Simulation summary

When tetragonal CuGaRbN₂ (No. 115) (under uniaxial strain of +3% in the [001] direction, other dimensions fixed) is calculated with LDA (remark: doubtful), the uniaxial stress, positive in tension is 2.669 GPa.